Computed values

With DFT (r2SCAN), we obtain for Rb2InScS4 (space group P2/m) an a-axis length of 6.782 Å, a lattice constant b of 3.876 Å, a c of 7.934 Å, a theoretical density of 3.817 g/cm³, an average nearest-neighbour interatomic distance of 2.798 Å and a cell angle beta (conventional cell) of 106.8 deg.
With DFT (r2SCAN), we obtain for cubic AuZnGe (gold zinc germanide) (space group #216) a softest optical mode frequency at q = 0 (negative if unstable) of 130.1 cm^-1, an EPC constant λ of 0.664 and an electronic MFP λe (T = 300 K) of 8.514 nm.
With r2SCAN+rVV10, we obtain for Ba2MnTeO6 (space group Fm-3m) (+0.75% biaxial strain in the (001) plane) (remark: not the ground state) a magnetization M of 0.5 μ_B/atom.
Calculations on rhombohedral NiGeO3 (space group #161) with rigid-ion Morse (force field) (remark: not the ground state) yield a shear modulus (VRH average) of 124.7 GPa, an aggregate Young's modulus Y (VRH) of 318.3 GPa, a C11 of 423.3 GPa, a C12 of 157.7 GPa, a C13 of 142.2 GPa and a C33 of 401.7 GPa.
Calculations on tetragonal ordered In0.2Al0.8Sb0.6As0.4 (space group #119) with DFT (r2SCAN) (remark: without LO-TO splitting) yield a highest phonon wavenumber at q = 0 (without LO–TO splitting) of 352 cm^-1.
Calculations on rhombohedral BaLa2HfO6 (barium lanthanum hafnium oxide) (space group #146) with DFT (r2SCAN) yield an a-axis length of 6.105 Å, a c of 15.71 Å, a theoretical density of 6.774 g/cm³, an average nearest-neighbour interatomic distance of 2.212 Å and a mean bond length at the La site for 6-fold coordination of 2.445 Å.
With DFT (r2SCAN), we obtain for tetragonal ScCoC2 (scandium cobalt carbide) (space group #129) an a-axis length of 3.338 Å, a c of 7.175 Å, a theoretical density of 5.313 g/cm³ and an average nearest-neighbour interatomic distance of 1.754 Å. Experiment gives ScCoC2 (P4/nmm) a = 3.334, c = 7.292 Å (PbFCl-type or UCoC2-type structure).
With MACE-MPA-0+D3(BJ) (machine-learned potential), we obtain for monoclinic LuHOSe (space group #11) (remark: without LO-TO splitting) a highest phonon wavenumber at q = 0 (without LO–TO splitting) of 3226 cm^-1.
With DFT (r2SCAN), we obtain for rhombohedral AgSn2Sb (silver tin antimonide) (space group #160) a ΔEf of 0.2 eV per atom.
With DFT-PBEsol, we obtain for tetragonal BaLa2O2 (barium lanthanum oxide) (space group #139) (at the lattice parameters of BaY2O2) a ρ0λ along c of 28.93 10⁻¹⁶ Ω m².
Calculations on monoclinic SrN3F (space group #11) with DFT-PBEsol yield a volume of 14 Å^3/atom.
With DFT (LDA), we obtain for tetragonal MgC2 (magnesium carbide) (space group #136) (+0.5% (001) biaxial strain) a volume of 12 Å^3/atom.